First-principles data

r²SCAN predicts that CrUTiO6 (P312) has a formation energy of -3.17 eV per atom.
r2SCAN+U gives K2Cu3(SeO3)4 (P-1) a formation energy of -1.13 eV per atom.